First-principles data

wurtzite GaN [P6₃mc, no. 186], lithium–iron complex (Li_{Ga}–Fe_{Ga}), charge 0, spin 5/2, about C1 symmetry, nucleus: Ga with 4 N at 1.93 to 1.95 Å, 5.54 Å from the atom with the most spin | PBEsol on HSE06 geometries (remark: the ground state is unsure; may be spin-contaminated; not a gapped ground state in this method) | ⁶⁹Ga quadrupole coupling constant 10.8 MHz | net unpaired spin inside the atomic Voronoi polyhedron -0.002 electrons
(0001)-oriented α-Al₂O₃ with its surface hydroxylated to 15.3 bridging OH per nm², Ti atom (bonded to 4 O, and to O of the surface) of intact adsorbed Ti(OMe)4, at a coverage of 0.73/nm² | PBEsol ΔSCF on r2SCAN+rVV10 geometries (remark: not checked against measurements; less sure, as electrons probably drifted into a level that the hole pulls down; less sure for a transition metal in a compound) | core-level Ti 2p3/2 binding-energy shift (relative to Ti bonded to 4 O in gaseous Ti(OMe)4) -0.63 eV
m-HfO₂, fluorine–barium complex (F_{O}–Ba_{Hf}), O site, CN = 3 (Hf), d_avg = 2.08 Å, M = 1 μB (q = -2), 0 μB (q = -3) | r2SCAN + one-dimensional multiphonon theory with HSE06 coupling (remark: it has rearranged away from the named sites; one charge is never the lowest (negative U); one charge would lose its carrier to a band; such values missed their lab check badly, and real capture can be far faster) | direct MPE electron capture cross section at 300 K (initial charge -2) 1.5e-22 cm²
the gas-phase protolysis MoF5 + CH3CH(CH3)OH → Mo(CH3CH(CH3)O)F4 + HF | r2SCAN-D4//ωB97X-D3(BJ) (remark: the same calculation in ωB97M-V missed its lab check on activation energies; the saddle lies below the separated products) | H(TS) − H(separated reactants) at 298 K on the doublet (S = 1/2) surface -42.3 kJ/mol
α-quartz SiO₂, sodium–aluminum complex (Naᵢ–Al_{Si}), charge +1, spin 1/2, about C1 symmetry, nucleus: Na with 6 O at 2.18 to 2.55 Å, part of the defect, 3.45 Å from the atom with the most spin | DD-PBE0 on HSE06 geometries (remark: HSE06, which gave the structure, may spread the hole too far; the isotropic part lacks core polarization) | a_iso(²³Na) 0.01 MHz | anisotropic ²³Na hyperfine constant b (A∥ = a + 2b) 0.40 MHz
bare Mo(110), band of the symmetric C-H stretch of CH3 bonded to Si (one mode per cell) at the reacting site after the step SiMe3(NMe2) → SiMe3* + NMe2*, 1.1 nm² cell | r2SCAN+rVV10 (remark: such values missed their lab check in r2SCAN+rVV10; the product may have lower forms) | harmonic frequency 2988 cm⁻¹ | anharmonic wavenumber estimated from a Morse potential 2859 cm⁻¹ | harmonic frequency with H replaced by D 2145 cm⁻¹
the reaction Rh(cod)* → Rh(cyclo[CCH2CH2CHCHCH2CH2CH])* + H* on Rh(100), cod: 1,5-cyclooctadiene | rev-vdW-DF2 | d_TS(C-H), breaking bond 1.44 Å | ν‡ (magnitude of the imaginary frequency, fixed slab) 485 cm⁻¹ | transition-state net Bader charge of the adsorbate -0.06 e | ZPE correction to the forward barrier -0.23 eV
HfO₂/SiO₂/(110) Si heterostructure, Hf atom (bonded to 7 O at 1.99 to 2.38 Å; 1.9 Å from the defect's centre; 5.1 Å into the amorphous HfO2 from the SiO2/HfO2 interface nearest the channel's lower face) at an O vacancy (charge +2; 4.8 Å into the amorphous HfO2 from the SiO2/HfO2 interface nearest the channel's upper face) in a stack | r2SCAN ΔSCF on HSE06 geometries (remark: atoms' shifts narrowly missed their lab check; one small model of the interface; includes a wider rearrangement of the stack; a final state kept from drawing electrons into an empty level; the frozen core made Hf's shifts 21% too large in test molecules) | Hf 4f binding energy shift relative to the average inside the defect-free amorphous HfO₂ 0.61 eV
Ti(CH₃)Cl₃ + (CH₃)₂NNH₂ → Ti(CH₃N(CH₃)NH)(CH₃)Cl₂ + HCl (protonolysis, gas phase) | PBE0-D3(BJ)//ωB97X-D3(BJ) (remark: the same calculation in ωB97M-V missed its lab check on transition metals' reaction enthalpies) | enthalpy change of the reaction at 298 K 16.1 kJ/mol
NbSi₂ [P6₂22, no. 180], free-standing [0001] nanowire (d = 0.48 nm), 8-atom Nb₃Si₅ repeat unit | r²SCAN (remark: not checked against measurements; partly reconstructed from the ideal cut) | E − E_bulk per atom (0 K, μ of excess atoms set to that of metallic Nb) 1.534 eV/atom | excess energy normalised by nominal surface area (T = 0 K, extra atoms referred to niobium metal) 2.00 J/m²
orthorhombic Sb₂S₃, substitutional tungsten on the antimony site, 4c Wyckoff site, 5 S neighbors, mean distance 2.70 Å | r2SCAN+rVV10 (remark: the spin is unsure) | m_loc(W), q = +1, PAW-sphere projection 1.50 Bohr magnetons | m_loc(W), q = 0, PAW-sphere projection 2.19 Bohr magnetons | m_loc(W), q = -2, PAW-sphere projection 2.13 Bohr magnetons
amorphous In-Ga-Zn oxide (In:Ga:Zn = 2:3:1), O atom (bonded to 2 Ga and 1 Zn at 1.87 to 1.98 Å), defect-free, quenched sample 7 | r²SCAN (remark: such values missed their lab check; a learned potential made the glass) | oxygen-17 quadrupolar coupling C_Q 5.79 MHz | asymmetry η_Q of the quadrupole coupling tensor 0.12
gas-phase dissociative electron attachment e⁻ + Ni(dmae)2 → Ni(dmae) + dmae⁻, dmae: 2-dimethylaminoethoxo | PBE0-D3(BJ)//ωB97X-D3(BJ) (remark: not checked against measurements) | thermochemical threshold at 0 K 2.63 eV
β-Si₃N₄, gold interstitial, defects of charge +1 at 1×10²⁰ cm⁻³, no scattering by free electrons or holes, mean over crystal directions | PBEsol (partly with r2SCAN force constants) + T-matrix and Boltzmann transport (remark: the same calculation in r2SCAN missed its lab check on dopants that give free carriers; the defect's scattering is probably a little low; this method makes the pure crystal's conductivity far too high) | LTC at 300 K with a 20 nm boundary MFP 21.0 W/m-K | LTC at 300 K with a 100 nm boundary MFP 47.1 W/m-K | LTC at 300 K with a 1000 nm boundary MFP 77.9 W/m-K
silicon dangling bond with back bonds to two oxygen atoms and one silicon atom near the interface of SiO₂ with Si₀.₇₅Ge₀.₂₅(110) strained to match the silicon lattice, 1.4 Å into the amorphous SiO2 from interface 1, total charge 0, reaction: Si-H + NH3 → Si-NH2 + H2 | r2SCAN + transition-state theory with a kT/h prefactor (remark: one path at one site in one model; an end point may not be fully relaxed; more than one step, with one saddle converged; not checked against measurements) | log10 of the zero-point-energy-corrected forward reaction frequency in Hz (s⁻¹) at 125 °C 3.6 | log10 of the zero-point-energy-corrected forward reaction frequency in Hz (s⁻¹) at 400 °C 7.7 | base-10 logarithm of the reverse rate constant (s⁻¹) including zero-point energy at 125 °C 1.3 | base-10 logarithm of the reverse rate constant (s⁻¹) including zero-point energy at 400 °C 6.3
bare wurtzite ZnO(10-10), Ti atom (in Cl2Ti; bonded to 2 Cl, and to 4 O of the surface) of the adsorbed product of the step TiCl3* → TiCl2* + Cl* (earlier: TiCl4 dissociates at its bond to Cl), coverage 0.75 per nm² | r2SCAN ΔSCF on r2SCAN+rVV10 geometries (remark: not checked against measurements; the product may have lower forms; less sure, as electrons probably drifted into a level that the hole pulls down; less sure for a transition metal in a compound) | Ti 2p3/2 binding energy shift relative to Ti bonded to 4 Cl in gas-phase TiCl₄ -2.36 eV | Ti 2p3/2 core-level shift minus its initial-state part, relative to Ti bonded to 4 Cl in gas-phase TiCl₄ -1.77 eV
m-ZrO₂, magnesium–carbon complex (Mg_{Zr}–C_{O}), charge 0, spin 1, on the O site with 3 Zr at a mean 2.09 Å, about C1 symmetry, nucleus: O with 3 Zr at 2.15 to 2.21 Å and 1 Mg at 2.27 Å, 2.7 Å from the atom with the most spin | PBEsol on HSE06 geometries | isotropic hyperfine parameter a for ¹⁷O -8.20 MHz | A_dip(¹⁷O) (A∥ = A_iso + 2A_dip) -2.23 MHz | ¹⁷O quadrupolar coupling constant C_Q 0.80 MHz | net unpaired spin inside the atomic Voronoi polyhedron 0.041 electrons
lone Co adatom at a square-microfaceted A step on Au(111) | transition-state theory on r2SCAN+rVV10 (remark: this method missed its lab check on barriers; the prefactor is assumed, and may be tenfold off) | per-path rate constant for interlayer exchange down the step at 25 °C 7.5e+10 s⁻¹
amorphous In-Ga mixed oxide with a molar In-to-Ga ratio of 1:5, O atom (bonded to 3 Ga; 3.08 Å from the defect) at an O vacancy with one H 2.2 Å away (charge -1; as H on metal; the missing O was bonded to 3 Ga; the metals nearest to the vacant site are Ga at 1.5 Å, Ga at 1.6 Å, Ga at 2.2 Å, In at 3.2 Å and Ga at 3.4 Å) | LAK on r2SCAN geometries (remark: such values missed their lab check; a learned potential made the glass; metals trap two of the electrons, and in HSE06 such forms are almost never as stable as charge +1) | oxygen-17 quadrupolar coupling C_Q 4.75 MHz
amorphous In2O3, In atom (with a share of the trapped electrons; neighbours O at 2.07, 2.10, 2.17 and 2.27 Å; nearest metal In at 2.78 Å; 2.5 Å from the defect) at interstitial H (charge -1; as a hydroxyl; nearest metals In at 2.5 Å, In at 2.6 Å, In at 2.7 Å, In at 2.9 Å and In at 3.0 Å) | r²SCAN (remark: such values missed their lab check, which had only other elements; a learned potential made the glass; it may ionize in a larger cell; metals trap two of the electrons, and in HSE06 such forms are almost never as stable as charge +1) | ¹¹⁵In quadrupole coupling C_Q (eQV_zz/h) 149 MHz | asymmetry η_Q of the quadrupole coupling tensor 0.68
aqueous reaction of the HF₂⁻ anion with Zn(OH)(H₂O)₂-OIn(OH)₂(H₂O) (a model cluster for oxides of In, Ga, Zn or Sn, including IGZO and ITO) that breaks the Zn-O bond, 3 additional explicit water molecules, 1 M etchant, alternative to the lowest pathway found, incoming group binds to the metal first | ωB97M-V/C-PCM//B3LYP-D4 (remark: this method missed its lab check; the metal has fewer neighbors than in many solids, so may react far more easily than its film; the metal may hold too few waters; ωB97M-V's barriers on metals are below measured ones; forms with a further bridge, which can be much lower, were left out) | ΔG‡(25 °C, largest rise from reactants or any earlier minimum) 33.0 kJ/mol
a (100) superlattice of rutile TiO2 and HfO2, 7 and 1 cation planes in turn, stress-free, space group P2/m, the ideal rutile cell's axes | r2SCAN+rVV10 (remark: not checked against measurements; the rutile cell can't hold a distortion that may lower it; functionals disagree on whether it's polar; undoped rutile TiO2 comes out much too soft) | P_ionic from formal oxidation states 0.0 μC/cm2
amorphous In-Ga-Zn oxide (In:Ga:Zn = 5:1:3), hydroxyl's O at an O vacancy holding two H (charge +2) | HSE06 on r2SCAN geometries (remark: such values missed their lab check; a learned potential made the glass; some sites include a lasting rearrangement of the glass) | ¹⁷O C_Q magnitude (mean of 6 sites) 4.69 MHz | 6-site minimum of the magnitude of C_Q = eQV_zz/h for O-17 3.10 MHz | max abs(C_Q) of ¹⁷O over 6 sites 5.93 MHz | ¹⁷O C_Q magnitude std. dev. (1σ, 6 sites) 0.95 MHz | mean abs(C_Q) of ¹⁷O over 3 sites coordinated by 3 In 4.56 MHz | average absolute ¹⁷O quadrupole coupling constant C_Q for the 3 sites where O is bonded to 1 In and 2 Zn 4.82 MHz
6-cation-layer CeO₂(111) slab (fluorite, Fm-3m) in vacuum, (1×2) slab cell, clean, 2 La-for-Ce substitution and 1 V_O per 102 Å² surface unit cell, dopants in the surface cation plane | one-shot HSE06 on r2SCAN+rVV10 orbitals and geometries (remark: not checked against measurements; one-shot gaps come out too wide in this compound; the k-mesh can miss a band edge) | electron affinity E_ea of the film face nearer the dopant atoms 2.57 eV | E_vac − E_CBM at the far surface 2.76 eV | calculated band gap (counting any surface states) 4.39 eV